Calculated properties

Formula & Space group & System & Functional & Vacuum work function [eV] \\
\hline
As1 Fe3 (0001) surface & P6_3/mmc, #194 & 10.5 Å thick & r²SCAN & 4.45 \\
Ni6 Rh1 Zr2 (001) surface & C2/m, #12 & 6.0 Å thick & LDA & 4.80 \\